Calculated properties

PET-MAD-S 1.6+D3(BJ) (machine-learned potential) predicts that SiGeS4 [P21] has a V/N of 23.7 Å^3/atom. r2SCAN predicts that the (1 0 0) surface of americium(III) oxychloride (AmOCl) [P4/nmm] (9.9 Å thick film) (remark: doubtful) has a DOS within ~0.2 eV of EF of 0.630 states/eV per atom and a spin polarization ratio near the Fermi energy of 100 %. PBEsol predicts that a neutral Bi-on-Au antisite in AuSnBi [F-43m] (24-atom cell, from the pure elements) (remark: doubtful) has an E_f of 1.14 eV. SOGGA predicts that the (110) surface of alpha-NaVO3 [C2/c] (13.8 Å film) has an electron affinity (EA) of 3.86 eV. r2SCAN+rVV10 predicts that Ni2PdGe2Si [P4mm] has a V/N of 13.8 Å^3/atom. r2SCAN gives ZnCdMgS3 [Imm2] a CBM effective mass of 0.21 m_e. r2SCAN gives the (100) surface of YB [Cmcm] (7.0 Å film) a surface formation energy of 1.72 J/m². r2SCAN+SOC predicts that the (110) surface of TaRh2Al [P4/mmm] (4.1 Å film) has a surface formation energy of 2.48 J/m². r2SCAN gives a sheet of VPt2SSe5 (remark: doubtful) a VBM depth below vacuum of 5.65 eV. PBEsol gives Ti2Ta2Ru3Cu [R3m] a lowest zone-center optical phonon frequency (negative if imaginary) of 64.80 cm-1. PBEsol gives I on the Te site (ITe) in Rb3FrTe2 [P-4m2] (1 out of 8) (remark: doubtful) a total magnetic moment per cell of 0.250 μ_B and a max. atomic spin moment ms of 0.009 μ_B. HSEsol gives Y5Ag [P4/mmm] a calculated E_gap of 0.00 eV. PBEsol predicts that Au5Ag6Zn [Immm] has a Debye temperature ΘD from the average sound velocity of 196.9 K. LDA predicts that AuIrV5Nb [Pmm2] has a DOS within ~0.4 eV of EF of 1.125 states/eV per atom. BLYP predicts that a neutral Cu-site vacancy (VCu) in Al2Cu2Ag [P4/mbm] (40-atom supercell, elemental reference states) (remark: doubtful: it includes the strain energy of another functional's geometry) has an E_f of -0.19 eV. MACE-MPA-0 (machine-learned potential) gives Zr3MoRu2Si3 [Amm2] a lowest zone-center optical phonon frequency (negative if imaginary) of 108.7 cm-1.